PBE+D3(BJ) predicts that a freestanding sheet of HfSSe [P3m1, trigonal] (3-layer slab) has a cleavage energy Ecl of 0.44 J/m2.
PBE gives a neutral O vacancy defect (next to 2 Ge and 1 Ti) in HfTiGe₂O₈ [Immm, orthorhombic] (36-atom simulation cell, with respect to the elemental phases) a formation energy E_f of 3.76 eV.
PBEsol predicts that rock-salt ScBi [Fm-3m] has a V/N of 26.2 A^3/atom.
r2SCAN predicts that a sheet of tetradymite-type Bi2Te2Se [R-3m] (1 layer) has a CBM depth below vacuum of 4.48 eV.
r2SCAN+D3(BJ)-ATM predicts that LaSi₂TaO₈ [I-4m2, tetragonal] has an elastic tensor component C33 of 473.2 GPa, an elastic tensor component C44 of 62.80 GPa, an isotropic Poisson ratio (VRH) of 0.337, a longitudinal sound velocity vl (polycrystalline) of 7.109 km/s, an isotropic aggregate VS of 3.526 km/s and a Debye temperature derived from elastic moduli of 518.4 K.
revPBE+D3(BJ) predicts that SrCaPCl (110) [P4/mmm, tetragonal] (film 9.1 angstroms in thickness) has a CBM depth below vacuum of 2.12 eV.
PBE predicts that substitutional Pt on the Ni site (site 1 of 3) in PdNi₃Si₄ [Pm, monoclinic] (16.7% Pt doping) has a density of states within about 0.4 eV of the Fermi energy of 0.312 states/eV per atom.
PBE gives NaBeAs (11-20) [P6₃/mmc, hexagonal] (film 7.6 angstroms in thickness) a surface energy γ of 0.98 J/m2.